First-principles data

LiPS3 in C2/m (+2% uniaxial strain along [010], other dimensions held) was studied in DFT (PBE), where its elastic strain energy equals 0.219 meV per atom and its uniaxial tensile stress (negative in compression) equals 0.438 GPa.

AgCu4NiSn2 in R3m (at 4 GPa) was studied in PET-OMat-S (machine-learned potential), where its volume per atom equals 14.6 Å³/atom.

Ge3HfF10 in Pmmm was studied in DFT (PBE), where its ρ_calc equals 5.575 g/cm3, its avg. NN distance r_NN equals 2.260 Å, its lattice parameter a equals 3.684 Å, its b equals 6.550 Å, its cell parameter along the c axis equals 7.236 Å and its average Ge-site bond length (first coordination sphere) equals 2.589 Å.

Within r2SCAN meta-GGA, CeMo2CSi2 in P4/mmm (+1.5% (110) biaxial strain, out-of-plane dimension fixed) (remark: doubtful) is found to have a DOS within ~0.2 eV of E_F of 0.780 states/eV per atom.

Ru2PtNi in P2/m was studied in MACE-MPA-0 (machine-learned potential), where its formation enthalpy equals 0.11 eV atom⁻¹.

Sr2LaCo3O7 in P2 was studied in PBE+U, where its volume per atom equals 13.6 Å³/atom.

orthorhombic SiS2 in Ibam (+2.4% biaxial strain in the (001) plane) was studied in PBE+D3(BJ), where its electron effective mass m* equals 0.93 m0.

tetragonal AgGaS2 (at 4 GPa) was studied in DFT (PBEsol), where its lowest q = 0 optical phonon frequency ν_opt (minus sign if imaginary) equals 17.85 cm-1.